First-principles data

[r2SCAN+rVV10] otherwise H-covered (0001̄) surface of 4H-SiC, reaction Si2H6(g) → SiH3* + SiH3* (dissociative adsorption) at two neighbouring top atoms (bare C and bare C), lateral cell area of 0.98 nm²: length of the new Si-C bond in the product (shorter of two) = 1.87 Å, length of the new Si-C bond in the product (longer of two) = 1.87 Å
[r2SCAN+rVV10] H-saturated Si(100)-2×1 (two H per dimer, one on each Si), reaction Si-H* + AlEt3 → Si-Et* + AlHEt2 (ligand's swap with surface hydrogen), lateral cell size 1.18 nm²: length of the new Si-C bond in the product = 1.90 Å